DFT results

amorphous 79.5ZnO-12In2O3-8.4Ga2O3 (mol%) was studied in r2SCAN with HSE06's shift (remark: a learned potential made the glass), where its refractive index at 633 nm equals 2.090.
Within r2SCAN with HSE06's shift, amorphous Ge20Ag10Se50Te20 (remark: a learned potential made the glass; this method failed a lab check: Tauc gap, between like materials) is found to have a computed E_Tauc of 0.991 eV.